Crystal	Space group	Method	Remark	ΔH$_{mix}$ relative to Sc$_2$AlN$_3$ (C2/m) and Y$_2$AlN$_3$ (C2/m) [meV/atom]
monoclinic Al$_2$Sc$_3$YN$_6$	Cm, #8	r²SCAN+D3(BJ)	doubtful: it includes the strain energy of another functional's geometry	31.42